Simulation summary

When cubic BAs(110) surface (space group F-43m) (As atom 1.86 Å beneath the outermost atom of a relaxed 1×1 slab, B–As-terminated on both sides, thickness 18.6 Å, interlayer spacing 1.69 Å at the cleavage plane) is calculated with DFT (r2SCAN), the outward relaxation relative to the bulk-terminated position is 0.00 Å, the magnitude of the lateral shift from the unrelaxed bulk position is 0.02 Å, the Bader effective charge Q is -0.20 e and the d_min(As-B) is 2 Å.
We ran HSE06-D3(BJ)//r2SCAN+rVV10 on the etch step (*Ge)2(*GeH)GeF + F2(g) → (*Ge)(*GeH)GeF2 + *GeF (F2 breaking the Ge-Ge back bond) on Ge(100)-(2×1), with one H on each dimer atom (1.28 nm² cell) (remark: not checked against measurements) and found that its product energy minus the sum of the isolated reactant energies is -5.69 eV.
When platinum in an interstitial position (Pt_i) in monoclinic ordered Ga0.125Al0.875N (space group Cm) (ordered alloy, under the most favorable growth conditions for the defect, Δμ_Pt = -1.36 eV relative to the elemental phase) is calculated with r2SCAN with HSE06 band edges (remark: a lower state may be missing; not converged with the cell's size; not checked against measurements), the defect formation energy of the 0 charge state for EF at the valence band edge is 9.09 eV and the E_form (EF at midgap) is 9.09 eV.
When SiHI2 on TaSi2(10-12) with Si termination and an Cl precoverage of 9.2 per nm² (in-plane cell area 1.53 nm²) is calculated with rev-vdW-DF2 (remark: this method missed its lab check on clean surfaces; the surface itself rearranges; the layer rearranges into a higher form than its reference, and a lower one may exist; an adsorbed state may be short-lived; the layer has a lower arrangement that the search missed; may include a further rebuilding of the surface; the layer is metastable), the shift in adsorption energy vs. the clean surface (positive if weaker) is 1.71 eV.
We ran B3LYP-D4/C-PCM on the wet-etch reaction in which aqueous HF2⁻ breaks the Ge-Ge bond of germanium modeled as a GeH2(GeH3)-GeH3 cluster (cluster-continuum, 1 added explicit waters, etchant at 1 M, direct pathway without adduct intermediate) (remark: this method missed its lab check; a lower path may exist; with so few waters the barrier may be far off; ωB97M-V's barriers for Ge and SiGe are far above those from measured etch rates) and found that its ΔG at 25 °C from the lower to the upper of the two points defining the ωB97M-V barrier is 157.1 kJ/mol.
When interstitial Cd in Ti2AlN (space group P63/mmc) is calculated with optB86b-vdW on r2SCAN geometries (remark: not checked against measurements; it pushes an atom of Al off its site), the Cd defect formation energy (reference: elemental bulk Cd) is 2.96 eV.
We ran LAK with a full core hole on r2SCAN geometries on an O atom (neighbours Zn at 1.93 Å (which has 4 O), Zn at 1.95 Å (4 O), Zn at 2.00 Å (4 O), Zn at 2.13 Å (4 O)) in gallium zinc oxide (amorphous, 1 Ga per 2 Zn) (non-defective cell, melt-quench realization 1, spectrum broadened by 1 eV, photon energies calibrated using the experimental ZnO peak) (remark: not checked against measurements; a learned potential made the glass) and found that its maximum cross-section σ_max of the 1st of 3 O K-edge absorption peaks is 1.03 Mb, its O K-edge XANES peak height (absolute cross section, 2nd of 3 peaks) is 0.88 Mb and its O K-edge XANES intensity at the top of peak 3 of 3 (as a cross section) is 0.46 Mb.
When an As dangling bond (backed by two Ga and one As) near the interface of Al2O3 on As-terminated GaAs(001) (1.2 Å into the GaAs from interface 1, the upper As-terminated (001) face of GaAs against Al2O3, total charge 0, reaction: As• + HF → As-F + H) is calculated with LC-ωPBE (remark: one path at one site in one model; the dangling bond's spin starts on another atom; the released atom ends up bonded, not free; an end point may not be fully relaxed; the path dips below its start; not checked against measurements), the initial-state energy relative to the isolated neutral dangling bond and gas-phase HF is -0.43 eV.